MgHfWO6 (P42nm) | r²SCAN | mean longitudinal polar phonon: 83 meV
spinel Zr3N4 | r²SCAN | mean longitudinal polar phonon: 74 meV